DFT results

## Ge(111) with a single hydrogen atom chemisorbed on each first-layer germanium atom, etch step (*Ge)3GeH + H2O(g) + NH3(g) → (*Ge)3Ge(OH) + H2(g) + NH3(g) (H2O replacing H, with NH3 as the proton's relay), 1.25 nm² cell
r2SCAN+rVV10 results
change in surface-normal dipole per cell at the TS vs. the pre-reaction surface (outward positive): 0.69 e Å
Hirshfeld charge on the reacting Ge atom at the transition state: 0.16 e
Hirshfeld charge on the reacting O atom at the transition state: -0.30 e
Hirshfeld charge on the reacting N atom at the transition state: -0.10 e
Δμ⊥ per cell (outward positive, post-step minus pre-step surface, any gas product gone): -0.05 e Å

## H-terminated Si0.5Ge0.5(100)-(2×1) with one H per dimer atom, etch step (*Ge)2SiH2 → the surface without it + SiH2(g) (SiH2 leaving; once the site has reacted with 1 H2), at the Si that starts bonded to H at 1.49, H at 1.49, Ge at 2.38 and Ge at 2.38 Å, whose 2.38 Å bond breaks, 1.22 nm² cell
r2SCAN+rVV10 results
remark: one random arrangement of the alloy
Δμ⊥ per cell (outward positive, post-step minus pre-step surface, any gas product gone): -0.05 e Å